Simulation summary

NbTiGe2Si2 (F222, #22); AM05; formation energy -0.56 eV/atom